First-principles data

DFT-r2SCAN predicts that RhO(OH) [P2$_1$/c] has a magnetization M of 0.00 Bohr magnetons per atom. DFT-r2SCAN gives the gadolinium protactinium oxide GdPaO$_4$ [I4$_1$/amd] a compression modulus of 207 GPa. DFT-r2SCAN gives UAsN [P4/nmm] (remark: the magnetic order is undecided) a maximum on-site magnetic moment of 1.44 μB, a volume magnetization μ$_{0M}$ of 0.38 T, a spin polarization ratio at the Fermi energy (absolute value) of 83 % and an E(lowest non-FM order) − E(FM) of 0.0 meV per magnetic atom. a study of an altermagnet's splitting in HSE06 (with r2SCAN's k-mesh correction) gives β-Fe2O(PO4) [I41/amd] (remark: from a coarse k-mesh) a HSE06 mean altermagnetic band splitting of 0.297 eV.